Simulation summary

hexagonal In3P2As (No. 186) was studied in PET-OMat-S (machine-learned potential), where its elastic constant C44 equals 24.53 GPa, its Poisson's ratio (Hill average) equals 0.273, its Vickers hardness (empirical estimate) equals 4.317 GPa, its longitudinal speed of sound in a polycrystal equals 4.345 km/s, its transverse speed of sound in a polycrystal equals 2.429 km/s and its elastic Debye temperature equals 266.7 K. Within PET-OMAD-S (machine-learned potential), Ti3ZnN (P63/mmc) is found to have an elastic constant C44 of 44.62 GPa, a Poisson's ratio (Hill average) of 0.287, a longitudinal speed of sound in a polycrystal of 6.374 km/s, a transverse speed of sound in a polycrystal of 3.481 km/s and an elastic Debye temperature of 487.3 K. W2MoCrC4 (P-62m) was studied in PET-OMat-S (machine-learned potential), where its elastic constant C44 equals 242.4 GPa, its highest zone-centre vibration of the computed cell equals 725.0 cm⁻¹, its Poisson's ratio (Hill average) equals 0.234, its longitudinal speed of sound in a polycrystal equals 7.421 km/s, its transverse speed of sound in a polycrystal equals 4.375 km/s and its elastic Debye temperature equals 669.0 K. tetragonal Cs2YbCl4 (No. 139) was studied in PET-OMat-S (machine-learned potential), where its elastic constant C44 equals 4.23 GPa, its Poisson's ratio (Hill average) equals 0.328, its longitudinal speed of sound in a polycrystal equals 2.507 km/s, its transverse speed of sound in a polycrystal equals 1.267 km/s and its elastic Debye temperature equals 129.2 K.